Calculated properties

Crystal & Space group & System & Method & Remark & Result \\
\hline
monoclinic MoW$_{3}$S$_{2}$Te$_{6}$ & No. 6 & +2% biaxial strain parallel to (001) & PBEsol & - & density of electronic states g(E) within roughly 0.4 eV on either side of the Fermi level 0.340 states/eV per atom \\
PbSiCSn & P3m1 & - & r²SCAN & - & density of electronic states g(E) within roughly 0.4 eV on either side of the Fermi level 0.341 states/eV per atom \\
trigonal ordered SnS$_{1.5}$Se$_{0.5}$ & No. 164 & - & r2SCAN+D3(BJ) & - & density of electronic states g(E) within roughly 0.4 eV on either side of the Fermi level 0.143 states/eV per atom \\
orthorhombic Ni$_{5}$Pt$_{4}$Fe$_{2}$Mn & No. 25 & - & r²SCAN & - & density of electronic states g(E) within roughly 0.4 eV on either side of the Fermi level 0.521 states/eV per atom; spin polarization near the Fermi level -39.70 %; largest local spin magnetic moment μ$_{spin}$ 3.655 μB \\
orthorhombic Ni$_{3}$Ir$_{5}$Ge$_{4}$ & No. 25 & under an applied pressure of 6 GPa & revPBE & - & density of electronic states g(E) within roughly 0.4 eV on either side of the Fermi level 0.565 states/eV per atom \\
Pt8GeSi3 & Pm & on the lattice of Ni8GeSi3 & RPBE & - & density of electronic states g(E) within roughly 0.4 eV on either side of the Fermi level 0.273 states/eV per atom \\
A7 Sb & - & - & r2SCAN+D4 & - & density of electronic states g(E) within roughly 0.4 eV on either side of the Fermi level 0.134 states/eV per atom \\
monoclinic WZr$_{3}$Ge$_{3}$Si$_{5}$ & No. 3 & +4.5% shear, axes [010] and [100] & revTPSS & - & density of electronic states g(E) within roughly 0.4 eV on either side of the Fermi level 0.285 states/eV per atom \\
orthorhombic PtCoFe$_{2}$ & No. 25 & -0.8% biaxial strain parallel to (001) & PBE+rVV10L & - & density of electronic states g(E) within roughly 0.4 eV on either side of the Fermi level 0.742 states/eV per atom; spin polarization near the Fermi level -50.61 %; largest local spin magnetic moment μ$_{spin}$ 2.862 μB \\
orthorhombic Fe$_{2}$PSe$_{5}$ & No. 74 & - & PBEsol & - & density of electronic states g(E) within roughly 0.4 eV on either side of the Fermi level 0.842 states/eV per atom \\
hexagonal ZnAu$_{5}$Pt$_{6}$ & No. 187 & +0.8% biaxial strain parallel to (10$\bar{1}$0) & PW91 & - & density of electronic states g(E) within roughly 0.4 eV on either side of the Fermi level 0.514 states/eV per atom \\
trigonal ReWS$_{4}$ & No. 164 & - & PBE+D3(BJ) & doubtful & density of electronic states g(E) within roughly 0.4 eV on either side of the Fermi level 0.446 states/eV per atom \\